formula  case  functional  remark  relaxation volume in charge state +2 with the Fermi level at the valence band maximum [Å³]  Ω_rel for q = +2 with E_F at the conduction-band minimum [Å³]  strain derivative of the defect formation energy, dE_f/dε, for biaxial tension in the (001) plane, q = +2, E_F at the VBM [meV/%]  strain coefficient of the formation energy for uniaxial stress along [110], tension positive, charge state q = +2, E_F = VBM [meV/%]
magnesia  Sn_Mg, ground-state configuration in each charge state  r²SCAN  not checked against measurements  8.8  28.4  -128  -61